We ran r²SCAN+rVV10 on tetragonal SrMg4Ag2 (P4_2/mnm, #136) and found that its weighted surface energy of the Wulff shape is 0.895 J/m^2, its Wulff shape flatness is 1, its equilibrium crystal shape (ECS) elongation is 1.02, its equilibrium morphology sphericity is 0.96 and its energy of formation of a 5 nm nanocrystal is -0.020 eV atom⁻¹.